DFT results

The point defect V_Ti× in MoTiZr2C4 in C2/m (32-atom supercell) was studied in DFT (r2SCAN), where its density of states within about 0.4 eV of the Fermi energy equals 0.240 states/eV per atom.
The point defect Pt_Cu in GaCu2Ti in Fm-3m (sublattice concentration 1/16) was studied in mBEEF, where its density of states within about 0.4 eV of the Fermi energy equals 0.372 states/eV per atom.
Pd substituting for Rh (site 4 of 4) in W2Rh9Zn in P4/mmm (5.56% Pd) was studied in DFT (PBEsol), where its density of states within about 0.4 eV of the Fermi energy equals 0.766 states/eV per atom.
Zr5C3Sn2 in C2/m was studied in BEEF-vdW, where its density of states within about 0.4 eV of the Fermi energy equals 0.309 states/eV per atom.
The point defect Al_In (site 3 of 3) in In6Ni in P4/mmm (sublattice concentration 1/24) was studied in HISS, where its density of states within about 0.4 eV of the Fermi energy equals 0.380 states/eV per atom.
AuPd7 in Fm-3m was studied in DFT (PBEsol), where its density of states within about 0.4 eV of the Fermi energy equals 1.540 states/eV per atom.
Within r²SCAN+SOC, the point defect V_Ti× in PdRh2Ti in P4/mmm (32-atom supercell) is found to have a density of states within about 0.4 eV of the Fermi energy of 0.895 states/eV per atom.
Co8RhIrRu4 in Pm was studied in DFT (r2SCAN), where its density of states within about 0.4 eV of the Fermi energy equals 1.036 states/eV per atom, its spin polarization near the Fermi level equals -28.97 % and its maximum spin magnetic moment on a single atom equals 1.968 μ_B.